Calculated properties

formula & case & theory & remark & ⁹⁹Tc Fermi-contact hyperfine constant [MHz] & technetium-99 anisotropic hyperfine coupling b (A∥ = a + 2b) [MHz] \\
\hline
MgO & Tc replacing Mg, charge +1, spin 1, about D4h symmetry, nucleus: Tc with 6 O at 2.05 to 2.12 Å, part of the defect and with the most spin & DFT-HSE06 & transition-metal guests' couplings missed their lab check; the orbital term is left out, and may be large & -350 & 70.2 \\